DFT results

hybrid DFT (HSE06) run on monoclinic hafnium dioxide, H_i–Ca_Hf pair, net spin 1 μB at charge -2 and 0 μB at charge -3, in a metastable form at charge -2 (remark: one charge is never the lowest (negative U); the pair isn't bound at some charges; such values missed their lab check) finished: Franck–Condon energy E_FC in final charge state -2, from the ground-state geometry of initial charge state -3 = 1.68 eV, Huang–Rhys factor in charge state -2, starting from the geometry of charge state -3 = 55, effective phonon energy at charge -2, -2/-3 configuration coordinate = 27 meV, Franck–Condon energy E_FC in final charge state -3, from the ground-state geometry of initial charge state -2 = 2.25 eV, Huang–Rhys factor in charge state -3, starting from the geometry of charge state -2 = 59, effective phonon energy at charge -3, -2/-3 configuration coordinate = 35 meV
LAK on r2SCAN geometries run on In-Ga-Zn oxide (amorphous, 1:2:1 metal atomic ratio), O atom (bonded to 1 In, 2 Ga and 1 Zn at 1.91 to 2.44 Å), defect-free, quenched sample 6 (remark: such values missed their lab check; a learned potential made the glass) finished: ¹⁷O quadrupole coupling constant (C_Q) = -3.63 MHz